Relaxed structures from a DFT study of these cases:
- a layer of atomic F on the Si-terminated PtSi(011) surface; axes b < a < c, 10.1 F atoms/nm²
- subsurface interstitial F under the Si-terminated PtSi(011) surface; axes b < a < c
- inward diffusion of F at the Si-terminated PtSi(011) surface; axes b < a < c
- outward diffusion of F at the Si-terminated PtSi(011) surface; axes b < a < c
- the transition state for diffusion of F into the Si-terminated PtSi(011) surface; axes b < a < c

They can include metastable forms, forms that only their symmetry keeps from distorting, and reference structures, such as a clean host or a free molecule. Many lattices were held, and may come from another functional. Learned potentials proposed many of the starting structures, and made any amorphous part.

A slab (8 F, 32 Pt and 32 Si atoms), relaxed in rev-vdW-DF2 with the first 20 atoms held:
72
Lattice="8.9815 0 0 -1.863 8.7861 0 0 0 24.9" pbc="T T F"
Si 0.197 2.176 5.5
Si 5.962 3.749 5.5
Si 3.756 6.569 5.5
Si 0.54 8.143 5.5
Pt 2.426 1.629 6.359
Pt 6.959 1.682 6.359
Pt 5.985 6.022 6.359
Pt 1.537 6.075 6.359
Pt -0.69 4.241 6.709
Pt 3.758 4.189 6.709
Pt -1.664 8.582 6.709
Pt 2.869 8.634 6.709
Si 4.755 2.121 7.567
Si 1.539 3.695 7.567
Si -0.667 6.514 7.567
Si 5.098 8.088 7.567
Si 1.659 0.991 8.597
Si 7.425 2.565 8.597
Si 5.218 5.384 8.597
Si 2.002 6.958 8.597
Pt 8.41 0.532 9.51
Pt 2.955 4.914 9.491
Pt 7.437 4.862 9.516
Pt 3.843 0.46 9.613
Pt 5.192 3.042 9.718
Pt -0.206 7.444 9.769
Pt 4.278 7.456 9.82
Pt 0.735 3.082 9.852
Si 6.151 0.957 10.595
Si 6.567 6.998 10.558
Si 2.944 2.531 10.697
Si 0.752 5.365 10.663
Si 6.557 4.248 11.728
Si -0.156 1.457 11.753
Si 3.411 5.845 11.758
Si 1.232 8.651 11.864
Pt 4.211 3.639 12.388
Pt 5.771 6.397 12.632
Pt -1.026 8.2 12.645
Pt 6.544 1.927 12.728
Pt -0.16 3.707 12.702
Pt 1.169 6.287 12.842
Pt 3.431 8.088 12.798
Pt 2.126 1.88 13.05
Si 5.662 8.608 13.706
Si 2.116 4.201 13.813
Si -1.053 5.866 13.78
Si 4.441 1.595 13.874
F 4.845 5.033 14.323
Si 8.011 3.091 14.923
Si 1.218 0.387 14.961
Si 2.592 7.493 15.055
Pt 0.101 7.051 15.61
Pt 7.972 0.825 15.722
Pt 5.751 2.594 15.725
Pt 3.527 0.78 15.865
Pt 1.332 2.679 15.911
Pt 7.132 5.101 15.941
Pt 2.413 5.283 15.861
Si 4.659 4.67 16.025
Pt 4.939 7.091 16.299
Si 5.763 0.41 16.744
Si 0.042 4.202 17.205
Si 7.197 7.291 17.256
Si 2.44 2.216 18.035
F -1.607 8.743 18.008
F 8.038 3.42 18.225
F 0.834 5.216 18.195
F 3.662 3.234 18.362
F 2.978 0.768 18.555
F 7.331 6.391 18.609
F 1.376 2.569 19.19

A slab (8 F, 32 Pt and 32 Si atoms), relaxed in rev-vdW-DF2 with the first 20 atoms held:
72
Lattice="8.9815 0 0 -1.863 8.7861 0 0 0 24.9" pbc="T T F"
Si 0.197 2.176 5.5
Si 5.962 3.749 5.5
Si 3.756 6.569 5.5
Si 0.54 8.143 5.5
Pt 2.426 1.629 6.359
Pt 6.959 1.682 6.359
Pt 5.985 6.022 6.359
Pt 1.537 6.075 6.359
Pt -0.69 4.241 6.709
Pt 3.758 4.189 6.709
Pt -1.664 8.582 6.709
Pt 2.869 8.634 6.709
Si 4.755 2.121 7.567
Si 1.539 3.695 7.567
Si -0.667 6.514 7.567
Si 5.098 8.088 7.567
Si 1.659 0.991 8.597
Si 7.425 2.565 8.597
Si 5.218 5.384 8.597
Si 2.002 6.958 8.597
Pt 3.864 0.458 9.5
Pt 2.971 4.913 9.487
Pt 7.424 4.866 9.524
Pt 8.401 0.518 9.552
Pt 0.735 3.068 9.815
Pt 5.209 3.063 9.757
Pt -0.241 7.437 9.832
Pt 4.286 7.459 9.804
Si 6.155 0.953 10.604
Si 3 2.572 10.568
Si 0.732 5.342 10.62
Si 6.523 6.959 10.688
Si 3.398 5.869 11.707
Si 1.192 8.662 11.745
Si -0.142 1.393 11.796
Si 6.633 4.261 11.756
Pt 4.357 3.806 12.513
Pt 2.171 1.962 12.696
Pt -0.131 3.671 12.695
Pt 3.422 8.105 12.65
Pt 6.537 1.899 12.754
Pt 1.152 6.346 12.774
Pt 5.749 6.326 12.902
Pt -1.013 8.223 12.878
Si 2.103 4.223 13.644
Si 4.351 1.507 13.776
Si -1.028 5.787 13.776
Si 5.67 8.655 13.753
Si 2.533 7.329 14.842
Si 7.877 3.186 14.923
Si 4.663 4.652 14.896
Si 0.957 0.184 15.305
F 1.695 1.698 15.599
Pt 5.597 2.606 15.565
Pt 0.234 6.976 15.594
Pt 4.808 7.07 15.562
Pt 2.505 5.083 15.734
Pt 7.83 0.989 15.806
Pt 6.93 5.212 15.845
Pt 3.711 0.531 15.856
Si 5.784 0.271 16.772
Pt 0.277 3.979 16.845
Si 5.751 6.292 17.636
Si 0.532 6.085 17.757
F 3.123 2.65 18.068
Si 1.544 2.824 18.395
F 1.944 6.524 18.426
F 1.047 1.291 18.543
F 4.829 5.355 18.562
F 6.128 7.524 18.596
F -0.502 6.367 18.956
F 1.482 3.445 19.875

A slab (8 F, 32 Pt and 32 Si atoms), relaxed in rev-vdW-DF2 with the first 20 atoms held:
72
Lattice="8.9815 0 0 -1.863 8.7861 0 0 0 24.9" pbc="T T F"
Si 0.197 2.176 5.5
Si 5.962 3.749 5.5
Si 3.756 6.569 5.5
Si 0.54 8.143 5.5
Pt 2.426 1.629 6.359
Pt 6.959 1.682 6.359
Pt 5.985 6.022 6.359
Pt 1.537 6.075 6.359
Pt -0.69 4.241 6.709
Pt 3.758 4.189 6.709
Pt -1.664 8.582 6.709
Pt 2.869 8.634 6.709
Si 4.755 2.121 7.567
Si 1.539 3.695 7.567
Si -0.667 6.514 7.567
Si 5.098 8.088 7.567
Si 1.659 0.991 8.597
Si 7.425 2.565 8.597
Si 5.218 5.384 8.597
Si 2.002 6.958 8.597
Pt 8.403 0.508 9.52
Pt 7.411 4.917 9.594
Pt 3.031 4.982 9.568
Pt 3.841 0.408 9.668
Pt 0.624 3.114 9.736
Pt 5.284 3.104 9.703
Pt -0.221 7.396 9.771
Pt 4.304 7.493 9.832
Si 2.971 2.619 10.047
Si 6.137 0.975 10.642
Si 0.758 5.333 10.705
Si 6.527 6.98 10.68
F 2.846 2.732 11.67
Si -0.134 1.435 11.785
Si 6.638 4.218 11.851
Si 3.463 5.722 11.919
Si 1.174 8.57 11.926
Pt -1.114 8.06 12.594
Pt 6.576 1.865 12.779
Pt -0.11 3.654 12.796
Pt 3.386 8.035 12.826
Pt 1.197 6.209 12.913
Pt 5.747 6.35 12.861
Pt 4.53 3.917 13.171
Pt 1.925 1.595 13.43
Si 4.352 1.51 13.848
Si -1.009 5.835 13.821
Si 5.663 8.598 13.775
Si 2.166 4.028 13.989
Si 8.15 3.202 15.127
Si 2.454 7.516 15.06
Si 1.2 0.243 15.227
Pt 5.789 2.595 15.523
Si 4.663 4.677 15.468
Pt 7.99 0.907 15.781
Pt 6.95 5.162 15.808
Pt 4.854 7.152 15.843
Pt 3.499 0.813 15.94
Pt 2.499 5.321 15.919
Pt 0.112 6.864 15.877
Pt 1.364 2.722 16.095
Si 5.749 0.452 16.635
Si 6.952 7.205 17.227
Si 0.535 4.752 17.316
F -0.739 4.134 18.122
F -1.744 8.579 18.076
Si 2.413 2.146 18.211
F 6.674 6.275 18.529
F 3.669 3.092 18.562
F 1.401 5.273 18.596
F 2.877 0.655 18.671
F 1.29 2.477 19.312

A slab (8 F, 32 Pt and 32 Si atoms), relaxed in rev-vdW-DF2 with the first 20 atoms held:
72
Lattice="8.9815 0 0 -1.863 8.7861 0 0 0 24.9" pbc="T T F"
Si 0.197 2.176 5.5
Si 5.962 3.749 5.5
Si 3.756 6.569 5.5
Si 0.54 8.143 5.5
Pt 2.426 1.629 6.359
Pt 6.959 1.682 6.359
Pt 5.985 6.022 6.359
Pt 1.537 6.075 6.359
Pt -0.69 4.241 6.709
Pt 3.758 4.189 6.709
Pt -1.664 8.582 6.709
Pt 2.869 8.634 6.709
Si 4.755 2.121 7.567
Si 1.539 3.695 7.567
Si -0.667 6.514 7.567
Si 5.098 8.088 7.567
Si 1.659 0.991 8.597
Si 7.425 2.565 8.597
Si 5.218 5.384 8.597
Si 2.002 6.958 8.597
Pt 2.746 4.743 9.287
Pt 8.41 0.527 9.547
Pt 3.862 0.459 9.629
Pt 5.179 3.052 9.74
Pt 7.397 4.856 9.654
Pt -0.259 7.423 9.75
Pt 4.312 7.548 9.654
Pt 0.666 3.007 9.89
Si 6.157 0.983 10.64
Si 0.77 5.366 10.638
Si 2.968 2.557 10.696
Si 6.512 6.994 10.736
F 3.884 5.546 11.117
Si -0.064 1.434 11.772
Si 6.608 4.239 11.886
Si 1.362 8.644 11.878
Pt -0.075 3.702 12.745
Si 3.602 5.799 12.718
Pt -0.895 8.188 12.665
Pt 6.661 1.894 12.784
Pt 1.265 6.305 12.823
Pt 2.246 1.958 12.966
Pt 3.533 8.149 13.031
Pt 5.926 6.415 13.07
Pt 4.641 3.81 13.372
Si -0.862 5.835 13.842
Si 5.85 8.693 13.768
Si 4.436 1.45 13.929
Si 2.126 4.147 13.976
Si 1.392 0.373 15.001
Si 8.187 3.126 14.981
Si 2.645 7.49 15.251
Pt 5.912 2.567 15.627
Si 4.82 4.67 15.724
Pt 0.259 7.015 15.69
Pt 8.163 0.877 15.8
Pt 7.208 5.144 15.931
Pt 3.62 0.797 16.033
Pt 1.46 2.68 15.998
Pt 2.583 5.255 15.983
Pt 5.069 7.106 16.021
Si 5.935 0.422 16.708
Si 7.258 7.285 17.242
Si 0.121 4.26 17.252
F -1.508 8.709 18.04
Si 2.664 2.317 18.107
F 8.168 3.369 18.236
F 0.839 5.267 18.304
F 3.924 3.296 18.38
F 7.2 6.372 18.593
F 3.144 0.861 18.678
F 1.615 2.742 19.251

A slab (8 F, 32 Pt and 32 Si atoms), relaxed in rev-vdW-DF2 with the first 20 atoms held:
72
Lattice="8.9815 0 0 -1.863 8.7861 0 0 0 24.9" pbc="T T F"
Si 0.197 2.176 5.5
Si 5.962 3.749 5.5
Si 3.756 6.569 5.5
Si 0.54 8.143 5.5
Pt 2.426 1.629 6.359
Pt 6.959 1.682 6.359
Pt 5.985 6.022 6.359
Pt 1.537 6.075 6.359
Pt -0.69 4.241 6.709
Pt 3.758 4.189 6.709
Pt -1.664 8.582 6.709
Pt 2.869 8.634 6.709
Si 4.755 2.121 7.567
Si 1.539 3.695 7.567
Si -0.667 6.514 7.567
Si 5.098 8.088 7.567
Si 1.659 0.991 8.597
Si 7.425 2.565 8.597
Si 5.218 5.384 8.597
Si 2.002 6.958 8.597
Pt 2.968 4.897 9.527
Pt 3.846 0.518 9.617
Pt 8.465 0.591 9.563
Pt 5.201 3.01 9.737
Pt 7.405 4.816 9.691
Pt -0.138 7.488 9.707
Pt 4.171 7.488 9.735
Pt 0.744 3.114 9.834
Si 6.524 7.018 10.049
Si 6.178 0.94 10.654
Si 2.958 2.573 10.693
Si 0.728 5.381 10.685
F 6.403 7.176 11.67
Si 3.443 5.857 11.792
Si -0.082 1.343 11.909
Si 1.212 8.61 11.872
Si 6.609 4.213 11.952
Pt 4.294 3.66 12.518
Pt 6.616 1.821 12.801
Pt -0.137 3.656 12.797
Pt 2.19 1.937 12.921
Pt 1.184 6.28 12.86
Pt 3.426 8.064 12.868
Pt -0.887 8.255 13.161
Pt 5.466 5.974 13.397
Si 4.432 1.5 13.832
Si 2.154 4.194 13.792
Si -1.03 5.892 13.876
Si 5.704 8.455 13.964
Si 8.152 3.206 15.116
Si 2.556 7.562 15.127
Si 1.272 0.353 15.336
Si 4.739 4.682 15.292
Pt 5.801 2.613 15.565
Pt 2.576 5.318 15.783
Pt 3.561 0.857 15.912
Pt 8.021 0.963 15.886
Pt 7.013 5.164 15.884
Pt 0.195 6.903 15.905
Pt 1.426 2.75 15.951
Pt 4.918 7.169 16.038
Si 5.813 0.476 16.753
Si 0.62 4.797 17.242
Si 7.061 7.229 17.314
Si 2.5 2.287 18.087
F -0.599 4.143 18.104
F -1.615 8.611 18.148
F 3.732 3.272 18.411
F 1.53 5.313 18.496
F 3.021 0.817 18.568
F 6.879 6.294 18.63
F 1.38 2.58 19.198

A slab (8 F, 32 Pt and 32 Si atoms), relaxed in rev-vdW-DF2 with the first 20 atoms held:
72
Lattice="8.9815 0 0 -1.863 8.7861 0 0 0 24.9" pbc="T T F"
Si 0.197 2.176 5.5
Si 5.962 3.749 5.5
Si 3.756 6.569 5.5
Si 0.54 8.143 5.5
Pt 2.426 1.629 6.359
Pt 6.959 1.682 6.359
Pt 5.985 6.022 6.359
Pt 1.537 6.075 6.359
Pt -0.69 4.241 6.709
Pt 3.758 4.189 6.709
Pt -1.664 8.582 6.709
Pt 2.869 8.634 6.709
Si 4.755 2.121 7.567
Si 1.539 3.695 7.567
Si -0.667 6.514 7.567
Si 5.098 8.088 7.567
Si 1.659 0.991 8.597
Si 7.425 2.565 8.597
Si 5.218 5.384 8.597
Si 2.002 6.958 8.597
Pt 2.896 5.009 9.446
Pt 8.389 0.51 9.52
Pt 5.427 3.043 9.58
Pt 7.446 4.929 9.633
Pt 3.806 0.428 9.68
Pt 0.663 3.061 9.822
Pt -0.219 7.415 9.787
Pt 4.281 7.462 9.864
Si 6.089 0.96 10.631
Si 0.76 5.325 10.69
Si 6.53 6.99 10.672
Si 2.511 2.08 10.875
F 3.706 3.211 11.114
Si -0.262 1.403 11.806
Si 6.585 4.247 11.858
Si 3.417 5.814 11.871
Si 1.13 8.53 11.922
Pt -1.137 8.106 12.7
Pt 6.498 1.899 12.775
Pt -0.196 3.651 12.79
Pt 5.701 6.403 12.842
Pt 3.335 8.083 12.808
Pt 1.139 6.197 12.911
Pt 1.976 1.766 13.161
Pt 4.444 4.016 13.257
Si 4.3 1.552 13.821
Si -1.085 5.84 13.823
Si 5.576 8.613 13.819
Si 2.096 4.085 13.928
Si 1.113 0.291 15.125
Si 8.044 3.225 15.099
Si 2.402 7.555 15.051
Pt 5.699 2.631 15.512
Si 4.591 4.726 15.54
Pt 7.908 0.941 15.799
Pt 6.881 5.199 15.82
Pt 0.035 6.913 15.839
Pt 3.391 0.844 15.881
Pt 2.409 5.357 15.885
Pt 4.785 7.194 15.89
Pt 1.285 2.738 15.964
Si 5.646 0.497 16.629
Si 6.938 7.289 17.205
Si 0.449 4.766 17.256
Si 2.372 2.163 18.097
F -0.806 4.105 18.061
F -1.782 8.67 18.058
F 3.595 3.153 18.449
F 1.279 5.311 18.548
F 6.72 6.349 18.515
F 2.856 0.703 18.633
F 1.219 2.508 19.165

A slab (8 F, 32 Pt and 32 Si atoms), relaxed in rev-vdW-DF2 with the first 20 atoms held:
72
Lattice="8.9815 0 0 -1.863 8.7861 0 0 0 24.9" pbc="T T F"
Si 0.197 2.176 5.5
Si 5.962 3.749 5.5
Si 3.756 6.569 5.5
Si 0.54 8.143 5.5
Pt 2.426 1.629 6.359
Pt 6.959 1.682 6.359
Pt 5.985 6.022 6.359
Pt 1.537 6.075 6.359
Pt -0.69 4.241 6.709
Pt 3.758 4.189 6.709
Pt -1.664 8.582 6.709
Pt 2.869 8.634 6.709
Si 4.755 2.121 7.567
Si 1.539 3.695 7.567
Si -0.667 6.514 7.567
Si 5.098 8.088 7.567
Si 1.659 0.991 8.597
Si 7.425 2.565 8.597
Si 5.218 5.384 8.597
Si 2.002 6.958 8.597
Pt 3.864 0.477 9.506
Pt 8.382 0.506 9.515
Pt 2.972 4.927 9.507
Pt 5.189 3.07 9.718
Pt 7.409 4.838 9.682
Pt -0.248 7.427 9.719
Pt 4.287 7.466 9.817
Pt 0.718 3.069 9.853
Si 6.144 0.952 10.584
Si 2.985 2.6 10.582
Si 0.727 5.363 10.654
Si 6.496 6.918 10.765
Si -0.222 1.679 11.715
Si 3.422 5.974 11.727
Si 1.144 8.76 11.73
Si 6.67 4.205 11.89
Pt -1.128 8.233 12.341
Pt 4.354 3.887 12.517
Pt 6.462 1.89 12.68
Pt 2.168 2.138 12.747
Pt 1.194 6.419 12.763
Pt 3.31 8.2 12.778
F 8.025 4.39 12.871
Pt 5.657 6.36 13.025
Si 1.995 4.321 13.64
Si 4.296 1.595 13.801
Si -0.943 6.46 14.001
Si 5.474 8.627 13.97
Pt 0.002 1.586 14.169
Si 4.48 4.658 14.906
Si 2.185 7.511 14.955
Pt 5.492 2.633 15.648
Pt 6.73 5.245 15.635
Pt 2.333 5.203 15.744
Pt 4.495 7.111 15.717
Pt 3.219 0.863 15.807
Si 7.87 3.187 15.754
Si 0.886 0.252 16.098
Pt 0.084 6.938 16.066
Pt 7.55 0.842 16.308
Pt 1.14 2.715 16.525
Si 5.32 0.349 16.726
Si 0.647 4.902 17.559
Si 5.755 6.216 17.554
F -0.704 4.768 18.462
F 6.554 7.236 18.506
Si 2.172 2.17 18.561
F 4.946 5.292 18.579
F 1.706 5.353 18.708
F 3.672 2.694 18.795
F 2.232 0.578 18.868
F 1.3 2.734 19.787

A slab (8 F, 32 Pt and 32 Si atoms), relaxed in rev-vdW-DF2 with the first 20 atoms held:
72
Lattice="8.9815 0 0 -1.863 8.7861 0 0 0 24.9" pbc="T T F"
Si 0.197 2.176 5.5
Si 5.962 3.749 5.5
Si 3.756 6.569 5.5
Si 0.54 8.143 5.5
Pt 2.426 1.629 6.359
Pt 6.959 1.682 6.359
Pt 5.985 6.022 6.359
Pt 1.537 6.075 6.359
Pt -0.69 4.241 6.709
Pt 3.758 4.189 6.709
Pt -1.664 8.582 6.709
Pt 2.869 8.634 6.709
Si 4.755 2.121 7.567
Si 1.539 3.695 7.567
Si -0.667 6.514 7.567
Si 5.098 8.088 7.567
Si 1.659 0.991 8.597
Si 7.425 2.565 8.597
Si 5.218 5.384 8.597
Si 2.002 6.958 8.597
Pt 3.851 0.471 9.509
Pt 7.401 4.848 9.539
Pt 2.965 4.902 9.527
Pt 8.398 0.524 9.57
Pt 4.301 7.446 9.729
Pt 0.722 3.049 9.793
Pt 5.18 3.04 9.788
Pt -0.241 7.44 9.808
Si 6.17 0.97 10.612
Si 0.701 5.31 10.557
Si 2.959 2.553 10.687
Si 6.526 6.967 10.688
Si 3.39 5.929 11.743
Si -0.135 1.427 11.821
Si 6.602 4.315 11.79
Si 1.173 8.634 11.762
Pt 3.527 8.308 12.392
Pt 4.333 3.805 12.564
Pt 1.12 6.226 12.626
Pt -0.194 3.725 12.71
Pt -1.044 8.143 12.749
Pt 6.625 1.976 12.777
Pt 2.13 1.918 12.873
Pt 5.651 6.366 12.877
Si 4.382 1.488 13.748
Si 2.069 4.207 13.778
Si 5.599 8.591 13.805
Si -0.992 5.949 13.876
F 2.007 7.611 14.323
Si 4.584 4.731 14.912
Si 7.921 3.225 14.977
Si 1.179 0.176 15.237
Pt 5.651 2.639 15.48
Pt 1.152 2.751 15.612
Pt 6.755 5.205 15.682
Pt 7.937 0.906 15.785
Pt 2.532 5.169 15.883
Pt 4.675 7.178 15.886
Si 2.217 7.519 16.007
Pt 3.333 1.063 16.089
Pt -0.022 6.679 16.249
Si 5.691 0.58 16.68
Si 0.5 4.439 17.269
Si 6.631 6.957 17.374
F -0.794 3.846 18.05
F 6.971 8.344 18.157
Si 2.773 1.344 18.363
F 1.511 4.624 18.533
F 6.347 6.016 18.655
F 1.297 1.791 18.802
F 3.768 2.42 19.023
F 1.177 8.743 19.143

A slab (8 F, 32 Pt and 32 Si atoms), relaxed in rev-vdW-DF2 with the first 20 atoms held:
72
Lattice="8.9815 0 0 -1.863 8.7861 0 0 0 24.9" pbc="T T F"
Si 0.197 2.176 5.5
Si 5.962 3.749 5.5
Si 3.756 6.569 5.5
Si 0.54 8.143 5.5
Pt 2.426 1.629 6.359
Pt 6.959 1.682 6.359
Pt 5.985 6.022 6.359
Pt 1.537 6.075 6.359
Pt -0.69 4.241 6.709
Pt 3.758 4.189 6.709
Pt -1.664 8.582 6.709
Pt 2.869 8.634 6.709
Si 4.755 2.121 7.567
Si 1.539 3.695 7.567
Si -0.667 6.514 7.567
Si 5.098 8.088 7.567
Si 1.659 0.991 8.597
Si 7.425 2.565 8.597
Si 5.218 5.384 8.597
Si 2.002 6.958 8.597
Pt 2.964 4.914 9.481
Pt 7.432 4.866 9.495
Pt 3.854 0.469 9.564
Pt 8.409 0.545 9.554
Pt 5.204 3.036 9.739
Pt 0.733 3.076 9.799
Pt -0.199 7.456 9.789
Pt 4.29 7.478 9.814
Si 0.732 5.34 10.628
Si 6.578 7.012 10.559
Si 6.152 0.965 10.663
Si 2.949 2.536 10.66
Si 6.53 4.252 11.724
Si 3.405 5.843 11.733
Si -0.184 1.421 11.827
Si 1.184 8.642 11.82
Pt 4.209 3.642 12.395
Pt -0.203 3.729 12.644
Pt 5.759 6.428 12.612
Pt 1.166 6.277 12.749
Pt 3.418 8.107 12.696
Pt 6.534 1.926 12.822
Pt -1.051 8.215 12.831
Pt 2.102 1.884 12.861
Si 2.089 4.216 13.777
Si -1.128 5.811 13.774
Si 5.623 8.606 13.825
Si 4.387 1.606 13.909
F 4.823 5.126 14.32
Si 7.964 3.335 15.043
Si 2.49 7.761 14.977
Si 1.153 0.437 15.182
Pt 0.221 7.09 15.327
Pt 1.221 2.813 15.518
Pt 5.739 2.735 15.739
Pt 7.917 0.976 15.796
Pt 2.382 5.434 15.858
Pt 3.427 1.016 16.042
Si 4.604 4.765 16.011
Pt 7.093 5.36 16.119
Pt 4.668 7.332 16.073
Si 5.695 0.639 16.872
Si 0.31 5.522 17.243
Si 6.166 6.725 17.825
F 0.269 4.146 18.104
Si 2.753 1.737 18.22
F 0.538 6.582 18.445
F 3.139 3.276 18.532
F 6.964 7.921 18.528
F 1.217 1.555 18.651
F 5.416 5.987 19.041
F 3.589 0.905 19.324

A slab (8 F, 32 Pt and 32 Si atoms), relaxed in rev-vdW-DF2 with the first 20 atoms held:
72
Lattice="8.9815 0 0 -1.863 8.7861 0 0 0 24.9" pbc="T T F"
Si 0.197 2.176 5.5
Si 5.962 3.749 5.5
Si 3.756 6.569 5.5
Si 0.54 8.143 5.5
Pt 2.426 1.629 6.359
Pt 6.959 1.682 6.359
Pt 5.985 6.022 6.359
Pt 1.537 6.075 6.359
Pt -0.69 4.241 6.709
Pt 3.758 4.189 6.709
Pt -1.664 8.582 6.709
Pt 2.869 8.634 6.709
Si 4.755 2.121 7.567
Si 1.539 3.695 7.567
Si -0.667 6.514 7.567
Si 5.098 8.088 7.567
Si 1.659 0.991 8.597
Si 7.425 2.565 8.597
Si 5.218 5.384 8.597
Si 2.002 6.958 8.597
Pt 3.857 0.45 9.54
Pt 8.398 0.53 9.515
Pt 2.957 4.913 9.485
Pt 7.416 4.857 9.581
Pt 5.215 3.045 9.708
Pt 0.723 3.064 9.801
Pt -0.234 7.441 9.774
Pt 4.297 7.452 9.835
Si 6.148 0.957 10.581
Si 2.965 2.556 10.619
Si 0.709 5.328 10.624
Si 6.557 6.989 10.673
Si -0.173 1.497 11.785
Si 6.585 4.294 11.836
Si 3.388 5.847 11.765
Si 1.185 8.644 11.777
Pt 4.233 3.68 12.347
Pt 6.549 1.902 12.704
Pt 1.127 6.262 12.729
Pt 3.408 8.12 12.673
Pt -1.041 8.193 12.681
Pt 2.084 1.926 12.811
Pt 5.681 6.445 12.796
Pt -0.268 3.757 12.933
Si 4.356 1.478 13.689
Si 2.167 4.281 13.761
Si 5.712 8.701 13.772
Si -1.158 5.876 13.895
F 5.205 4.252 14.495
Si 1.257 0.483 15.031
Si 2.603 7.789 14.985
Pt 0.356 7.162 15.338
Pt 1.368 2.838 15.476
Si 8.096 3.505 15.546
Pt 8.028 1.111 15.74
Pt 2.567 5.457 15.821
Pt 4.847 7.312 15.823
Pt 3.635 1.172 15.975
Si 4.805 4.75 16.045
Pt 7.203 5.611 16.294
Si 5.831 0.653 16.613
Pt 6.148 2.967 16.834
Si 0.428 5.723 17.334
Si 6.104 6.951 17.862
Si 2.997 1.692 18.228
F 0.682 4.383 18.214
F 0.637 6.853 18.476
F 1.459 1.505 18.637
F 6.736 8.24 18.571
F 3.4 3.195 18.665
F 5.179 6.295 19.001
F 3.834 0.755 19.244
